Computed values

Calculations on hexagonal Hf₃MoN₄ in P6̄m2, no. 187 with SevenNet-0 (machine-learned potential) yield a ΔEf of -1.37 eV atom⁻¹.